DFT results

[PBE] wurtzite InP (P63mc), (11-20) surface, 4.2 Å film: γ_surf = 0.43 J m-2; vs experiment: InP (F-43m): surface energy 0.86 J/m² ((110) face, fracture surface energy)
[LDA] MoSeTe (P6₃mc, hexagonal), two-dimensional crystal, 1-layer (remark: doubtful): E_vac − E_CBM = 3.60 eV
[PBE] SiGe (Pmma, orthorhombic), (100) slab, 9.8 Å slab, dangling bonds saturated with H: E_vac − E_CBM = 3.44 eV
[r2SCAN] GeSi₃ (Pmn2₁, orthorhombic), (100) slab, 5.9 Å slab, dangling bonds saturated with H: ionization potential (IP) = 5.30 eV
[LDA] Bi₃Se₄, Cl on the Se site (Cl_{Se}) (3-fold site) in a sheet, 1-in-16 replacement: E_vac − EF = 4.84 eV
[PBE] CdAl4 (R-3m): B0 = 64 GPa
[r2SCAN+rVV10] Sc₂O₃ (R3̄c, rhombohedral), neutral vacant O site (Va_{O}), oxygen-rich, 40 atoms/cell (remark: doubtful: it includes the strain energy of another functional's geometry): formation enthalpy = 7.27 eV
[PBE+D3(BJ)] GaAlAsSb (Pmm2, orthorhombic), neutral As antisite on the Ga site (As_{Ga}), 32-atom cell, μi = μi(pure element) (remark: doubtful: it includes the strain energy of another functional's geometry): formation enthalpy = 1.36 eV
[PBEsol] SbVSe4 (Imma): near-Fermi-level density of states (DOS, window half-width ≈ 0.4 eV) = 0.461 states/eV per atom
[r2SCAN] MoPt2-type WPt₂, neutral vacant Pt site (Va_{Pt}), supercell size: 27 atoms: near-Fermi-level density of states (DOS, window half-width ≈ 0.4 eV) = 0.518 states/eV per atom
[PBEsol] HfNiGeSi (P2₁/m, monoclinic), (010) slab, 5.5 Å thick film: γ_surf = 1.84 J m-2
[PBEsol] WRe₂S₆, two-dimensional crystal (remark: doubtful: differences from other cells or methods may come from unequal k-meshes, smearings or other settings): E_vac − EF = 4.12 eV